DFT results

Experimentally, SiO2 (phase not stated) has a mean surface energy of 0.2577 J/m² (powder, filler surface in air, sum of dispersion and polar components, gravimetric wetting measurement).
Task: estimate the rigid-ion Morse (force field) result for the (110) surface of SiO2 in C2221 (4.3 Å film).
Answer: surface energy 1.31 J/m²